Computed values

Within r²SCAN, substitutional S on the Si site at the 30° Shockley partial dislocation in Si [Fd-3m, No. 227] (Burgers vector 1/6⟨112⟩, line along ⟨110⟩, glide plane (111), core structure: glide set, with its core atoms paired along the line, one defect per 15.4 Å of line) is found to have a distance from S to its nearest atom (at the core, charge 0) of 2.22 Å, a Löwdin charge of S (at the core, charge 0) of -0.17 e, a distance of its best site from the core's centre (charge 0) of 0.9 Å and an excess Voronoi volume of its best site in the clean core (charge 0) of 1.1 %.